Simulation summary

crystal & system & functional & remark & result \\
\hline
Y atom inserted into amorphous W36Si14N50 & seeded in the largest open-volume sites and relaxed, site-averaged & PBEsol on r²SCAN geometries & the same calculation in r2SCAN missed its lab check; a learned potential made the glass; some hops don't start from their lowest state; single hops understate the barrier to diffusion & minimum single-hop barrier 1.77 eV \\
Ag atom inserted into amorphous Ni50Ta50 & seeded in the largest open-volume sites and relaxed, site-averaged & r²SCAN & this method missed its lab check; a learned potential made the glass; single hops understate the barrier to diffusion & minimum single-hop barrier 1.86 eV \\
an extra Si atom in amorphous Ni55W45 & relaxed from the largest voids, mean over sites & PBEsol on r²SCAN geometries & the same calculation in r2SCAN missed its lab check; a learned potential made the glass; single hops understate the barrier to diffusion & minimum single-hop barrier 1.55 eV \\
Bi atom inserted into amorphous Ti42Si8N50 & seeded in the largest open-volume sites and relaxed, site-averaged & RPBE on r²SCAN geometries & the same calculation in r2SCAN missed its lab check; a learned potential made the glass; other atoms move most in some hops; single hops understate the barrier to diffusion & minimum single-hop barrier 2.98 eV; E_sol at the saddle point of the easiest hop, referenced to bulk Bi 4.28 eV \\
Sb atom inserted into amorphous Ti47N33O20 & seeded in the largest open-volume sites and relaxed, site-averaged & RPBE on r²SCAN geometries & the same calculation in r2SCAN missed its lab check; a learned potential made the glass; other atoms move most in some hops; the glass settled further at some sites; single hops understate the barrier to diffusion & minimum single-hop barrier 2.41 eV; E_sol at the saddle point of the easiest hop, referenced to bulk Sb 3.40 eV \\
Pd atom inserted into amorphous Hf41Si11N48 & seeded in the largest open-volume sites and relaxed, site-averaged & PBEsol on r²SCAN geometries & the same calculation in r2SCAN missed its lab check; a learned potential made the glass; single hops understate the barrier to diffusion & minimum single-hop barrier 1.37 eV; E_sol at the saddle point of the easiest hop, referenced to bulk Pd 0.76 eV \\
Zn atom inserted into amorphous NbN & seeded in the largest open-volume sites and relaxed, site-averaged & RPBE on r²SCAN geometries & the same calculation in r2SCAN missed its lab check; a learned potential made the glass; other atoms move most in some hops; single hops understate the barrier to diffusion & minimum single-hop barrier 1.43 eV \\
Sb atom inserted into amorphous TiB2 & seeded in the largest open-volume sites and relaxed, site-averaged & RPBE on r²SCAN geometries & the same calculation in r2SCAN missed its lab check; a learned potential made the glass; the glass settled further at some sites; other atoms move most in some hops; single hops understate the barrier to diffusion & minimum single-hop barrier 3.32 eV \\